Calculated properties

crystal; symmetry; system; method; result; experiment
cubic BaSnO₃; Pm3̄m, no. 221; Sn-site Si, substituted fraction x = 1/8; r2SCAN; "lattice parameter a 4.090 angstrom; average distance from the dopant site to its 6 nearest neighbors 1.885 angstrom; volumetric strain based on volume per atom -2.956 %"; -
HfZr3TiN5; I4mm; S substituting for N (next to 4 Hf and 2 Zr), 1 in 25; r2SCAN; "lattice parameter a 3.218 angstrom; c 22.72 angstrom; average distance from the dopant site to its 6 nearest neighbors 2.463 angstrom; volumetric strain based on volume per atom 2.027 %"; -
L12 Fe3Al; Pm-3m; -; r2SCAN; "lattice parameter a 3.643 angstrom; crystal density 6.680 g cm⁻³; avg. NN distance rNN 2.576 angstrom; average distance between Al and its 12 nearest neighbours 2.576 angstrom"; Fe3Al (Fm-3m): density = 6.7 g/cm³
NbWS3Se; P1; -; r2SCAN+D3(BJ); "lattice parameter a 3.289 angstrom; length of lattice vector b 5.701 angstrom; c 6.420 angstrom; crystal density 6.519 g cm⁻³; avg. NN distance rNN 2.435 angstrom; average distance between W and its 6 nearest neighbours 2.456 angstrom"; -
W3MoS2Se6; Cm; Nb substituting for W (next to 6 Se), 1 in 6; r2SCAN+D3(BJ); "lattice parameter a 6.565 angstrom; length of lattice vector b 25.68 angstrom; c 3.286 angstrom; average distance from the dopant site to its 6 nearest neighbors 2.552 angstrom; volumetric strain based on volume per atom 0.455 %"; -
SrYIr₄; F4̄3m, no. 216; Sr-site La, substituted fraction x = 1/4; r2SCAN; "lattice parameter a 7.618 angstrom; average distance from the dopant site to its 16 nearest neighbors 3.193 angstrom; volumetric strain based on volume per atom 0.184 %"; -
Ba₂YbReO₆; Fm3̄m, no. 225; O-site N, substituted fraction x = 1/24; r2SCAN; "lattice parameter a 8.343 angstrom; average distance from the impurity site to its closest neighbour 1.766 angstrom; volumetric strain based on volume per atom 0.273 %"; -
Ca₃RhCu; Pmmn, no. 59; -; r2SCAN; "lattice parameter a 4.194 angstrom; length of lattice vector b 9.233 angstrom; c 6.552 angstrom; crystal density 3.753 g cm⁻³; avg. NN distance rNN 2.752 angstrom; shortest interatomic contact 2.457 angstrom"; -
Al₂O₃; P2₁/c, no. 14; O-site P (site 1 of 3), 8.33% P doping; r2SCAN; "lattice parameter a 3.084 angstrom; length of lattice vector b 13.03 angstrom; c 5.360 angstrom; average distance from the dopant site to its 3 nearest neighbors 2.432 angstrom; volumetric strain based on volume per atom 9.305 %"; -
CdHg₃Zn₄S₈; P3m1, no. 156; -; r2SCAN; "lattice parameter a 3.972 angstrom; c 26.42 angstrom"; -
Mg3In2Sn3; P-1; -; PBEsol; "lattice parameter a 4.258 angstrom; length of lattice vector b 4.591 angstrom; c 10.20 angstrom"; -
HgZn2Se3; Cc; Au substituting for Hg, 1 in 6; r2SCAN; "lattice parameter a 7.098 angstrom; length of lattice vector b 12.38 angstrom; c 7.090 angstrom; average distance from the dopant site to its 4 nearest neighbors 2.587 angstrom; volumetric strain based on volume per atom -0.852 %"; -
chalcostibite CuSbS2; Pnma; Pd substituting for Sb, 1 in 8; r2SCAN; "lattice parameter a 6.097 angstrom; length of lattice vector b 3.744 angstrom; c 14.28 angstrom; average distance from the dopant site to its 3 nearest neighbors 2.433 angstrom; volumetric strain based on volume per atom -2.979 %"; -
Ag2ZnSnS3Te; P1; -; r2SCAN; "lattice parameter a 5.657 angstrom; length of lattice vector b 5.658 angstrom; c 7.348 angstrom"; -
AlB₂P₃; Pmm2, no. 25; Al-site Ga, substituted fraction x = 1/8; r2SCAN; "lattice parameter a 3.391 angstrom; length of lattice vector b 10.32 angstrom; c 4.942 angstrom; average distance from the dopant site to its 4 nearest neighbors 2.271 angstrom; volumetric strain based on volume per atom -0.208 %"; -
Sr₂SnO₄; P4₂/ncm, no. 138; Sn-site Cr, substituted fraction x = 1/4; PBEsol; "lattice parameter a 5.687 angstrom; c 12.36 angstrom; average distance from the dopant site to its 6 nearest neighbors 1.932 angstrom; volumetric strain based on volume per atom -3.433 %"; -
ilmenite-type ZnSiO₃; R3̄, no. 148; Si-site Se, substituted fraction x = 1/14; r2SCAN; "lattice parameter a 4.790 angstrom; c 13.79 angstrom; average distance from the dopant site to its 6 nearest neighbors 2.011 angstrom; volumetric strain based on volume per atom 1.933 %"; -
CsCl-type CoSi; Pm-3m; Zn substituting for Co, 6.25% Zn; r2SCAN; "lattice parameter a 2.777 angstrom; average distance from the dopant site to its 8 nearest neighbors 2.477 angstrom; volumetric strain based on volume per atom 1.556 %"; -
vysotskite (PdS); P4₂/m, no. 84; Pd-site Hf (site 3 of 3), substituted fraction x = 1/16; r2SCAN; "lattice parameter a 6.508 angstrom; c 6.667 angstrom; average distance from the dopant site to its 4 nearest neighbors 2.523 angstrom; volumetric strain based on volume per atom 1.516 %"; -
NbW₂MoS₈; P1, no. 1; W-site Ta (site 1 of 2), substituted fraction x = 1/6; r2SCAN+D3(BJ); "lattice parameter a 3.229 angstrom; length of lattice vector b 7.108 angstrom; c 9.613 angstrom; average distance from the dopant site to its 6 nearest neighbors 2.447 angstrom; volumetric strain based on volume per atom 0.698 %"; -
Sc₂V₂GeSi; P4mm, no. 99; Ge-site Ga, substituted fraction x = 1/4; r2SCAN; "lattice parameter a 3.738 angstrom; c 7.226 angstrom; average distance from the dopant site to its 9 nearest neighbors 2.710 angstrom; volumetric strain based on volume per atom 0.208 %"; -
CuGaW₂O₈; C2/c, no. 15; -; r2SCAN; "lattice parameter a 9.216 angstrom; length of lattice vector b 11.37 angstrom; c 4.912 angstrom"; -
In₇NAs₆; R3m, no. 160; -; r2SCAN; "lattice parameter a 4.218 angstrom; c 72.39 angstrom"; -
Mg₃Y₃PtPd₂; P31m, no. 157; Mg-site Ag, substituted fraction x = 1/9; r2SCAN; "lattice parameter a 7.367 angstrom; c 4.108 angstrom; average distance from the dopant site to its 12 nearest neighbors 3.100 angstrom; volumetric strain based on volume per atom -0.565 %"; -